- ScIrCoB2 (I-4m2, no. 119): PBEsol lowest optical phonon at the zone centre (negative if imaginary) 187.6 cm⁻¹
- CaNi3CuB (P6/mmm, no. 191): SevenNet-0 (machine-learned potential) lowest optical phonon at the zone centre (negative if imaginary) 73.19 cm⁻¹
- CuAuSn6 (R-3): PBEsol lowest optical phonon at the zone centre (negative if imaginary) 33.90 cm⁻¹
- ScTiNO2 (Imma): MACE-MPA-0 (machine-learned potential) lowest optical phonon at the zone centre (negative if imaginary) -294.9 cm⁻¹
- Fe3Co3Ni4 (P3m1, no. 156): MACE-MPA-0 (machine-learned potential) lowest optical phonon at the zone centre (negative if imaginary) 36.69 cm⁻¹
- MgMn3Se2Te2 (P3m1): PET-OMat-S (machine-learned potential) lowest optical phonon at the zone centre (negative if imaginary) 30.08 cm⁻¹
- In4GaP4As (R3m, no. 160): PET-MAD-S 1.6 (machine-learned potential) lowest optical phonon at the zone centre (negative if imaginary) 36.51 cm⁻¹
- IrPtNi2Al4 (I4mm, no. 107): MACE-MPA-0 (machine-learned potential) lowest optical phonon at the zone centre (negative if imaginary) 84.30 cm⁻¹